DFT results

crystal & symmetry & theory & bulk modulus [GPa] \\
\hline
CrNi$_3$ & I4/mmm & DFT (r2SCAN) & 201 \\
CdMoO3(SO4) & P21, #4 & DFT (r2SCAN) & 18 \\
CoVAsO$_6$ & P4$_2$nm & DFT (PBE) & 214 \\
IrAu$_4$Zn$_5$ & P4mm & DFT (r2SCAN) & 147 \\